Simulation summary

## Li2ZnHfO4 [I-4m2]
r²SCAN + SOC results
valence spin splitting: 5 meV
conduction spin splitting: 0.00 meV

## sodium barium protactinium oxide NaBa₃PaO₆ [R3̄c]
r²SCAN + SOC results
valence spin splitting: 0.00 meV
valence spin splitting coefficient α: 0.00 eV Å
conduction spin splitting: 0.00 meV
conduction spin splitting coefficient α: 0.00 eV Å

## sodium silver calcium fluoride NaAgCaF₄ [Imma]
r²SCAN + SOC results
valence spin splitting: 0.00 meV
valence spin splitting coefficient α: 0.00 eV Å
conduction spin splitting: 0.00 meV
conduction spin splitting coefficient α: 0.00 eV Å

## francium zinc arsenide Fr₄ZnAs₂ [R3̄m]
r²SCAN + SOC results
valence spin splitting: 0.00 meV
valence spin splitting coefficient α: 0.00 eV Å
conduction spin splitting: 0.00 meV
conduction spin splitting coefficient α: 0.00 eV Å

## CsLiTlSb [R3m]
r²SCAN + SOC results
valence spin splitting: 170 meV
conduction spin splitting: 250 meV

## sodium lithium aluminum fluoride NaLi₂AlF₆ [R3]
r²SCAN + SOC results
valence spin splitting: 2 meV
conduction spin splitting: 0.00 meV

## Ba4Hf3O10 [I4/mmm]
r²SCAN + SOC results
valence spin splitting: 0.00 meV
valence spin splitting coefficient α: 0.00 eV Å
conduction spin splitting: 0.00 meV
conduction spin splitting coefficient α: 0.00 eV Å

## rubidium sodium cadmium phosphide Rb₂Na₂CdP₂ [R3̄m]
r²SCAN + SOC results
valence spin splitting: 0.00 meV
valence spin splitting coefficient α: 0.00 eV Å
conduction spin splitting: 0.00 meV
conduction spin splitting coefficient α: 0.00 eV Å

## C₃H₈ON₂ [Fdd2]
r²SCAN + SOC results
valence spin splitting: 0.00 meV
conduction spin splitting: 0.00 meV

## C₁₂H₁₈N₂Zn [P1̄]
r²SCAN + SOC results
valence spin splitting: 0.00 meV
valence spin splitting coefficient α: 0.00 eV Å
conduction spin splitting: 0.00 meV
conduction spin splitting coefficient α: 0.00 eV Å

## C₈H₄N₈Tl₂ [C2/c]
r²SCAN + SOC results
valence spin splitting: 0.00 meV
valence spin splitting coefficient α: 0.00 eV Å
conduction spin splitting: 0.00 meV
conduction spin splitting coefficient α: 0.00 eV Å

## Pb₂SiSe₄ [P2₁/c]
r²SCAN + SOC results
valence spin splitting: 0.00 meV
valence spin splitting coefficient α: 0.00 eV Å
conduction spin splitting: 0.00 meV
conduction spin splitting coefficient α: 0.00 eV Å

## LaAgGeTe3 [P21/m]
r²SCAN + SOC results
valence spin splitting: 0.00 meV
valence spin splitting coefficient α: 0.00 eV Å
conduction spin splitting: 0.00 meV
conduction spin splitting coefficient α: 0.00 eV Å

## CuAl5S8 [F-43m]
r²SCAN + SOC results
valence spin splitting: 13 meV
conduction spin splitting: 0.00 meV

## C₇H₇Cl₂NO₂S [P1̄]
r²SCAN + SOC results
valence spin splitting: 0.00 meV
valence spin splitting coefficient α: 0.00 eV Å
conduction spin splitting: 0.00 meV
conduction spin splitting coefficient α: 0.00 eV Å

## bismuth copper nickel selenide BiCuNiSe₃ [P2₁2₁2₁]
r²SCAN + SOC results
valence spin splitting: 2 meV
conduction spin splitting: 16 meV

## CsHg2InCl4 [P1]
r²SCAN + SOC results
valence spin splitting: 0.00 meV
conduction spin splitting: 14 meV

## calcium lead tin chloride CaPb₂SnCl₈ [P2/m]
r²SCAN + SOC results
valence spin splitting: 0.00 meV
valence spin splitting coefficient α: 0.00 eV Å
conduction spin splitting: 0.00 meV
conduction spin splitting coefficient α: 0.00 eV Å

## aluminum carbide Al₂C [P6₃/mmc]
r²SCAN + SOC results
valence spin splitting: 0.00 meV
valence spin splitting coefficient α: 0.00 eV Å
conduction spin splitting: 0.00 meV
conduction spin splitting coefficient α: 0.00 eV Å

## Rb2CaCdAs2 [P-4m2]
r²SCAN + SOC results
valence spin splitting: 0.00 meV
conduction spin splitting: 0.00 meV

## SrZn(AsO₄)(OH) [P2₁2₁2₁]
r²SCAN + SOC results
valence spin splitting: 0.00 meV
conduction spin splitting: 0.00 meV

## cesium potassium calcium bromide Cs₃K₃CaBr₈ [R3̄m]
r²SCAN + SOC results
valence spin splitting: 0.00 meV
valence spin splitting coefficient α: 0.00 eV Å
conduction spin splitting: 0.00 meV
conduction spin splitting coefficient α: 0.00 eV Å

## cesium strontium calcium bromide Cs₂SrCaBr₆ [Fm3̄m]
r²SCAN + SOC results
valence spin splitting: 0.00 meV
valence spin splitting coefficient α: 0.00 eV Å
conduction spin splitting: 0.00 meV
conduction spin splitting coefficient α: 0.00 eV Å

## Cs₂B₁₂H₁₂ [Fm3̄]
r²SCAN + SOC results
valence spin splitting: 0.00 meV
valence spin splitting coefficient α: 0.00 eV Å
conduction spin splitting: 0.00 meV
conduction spin splitting coefficient α: 0.00 eV Å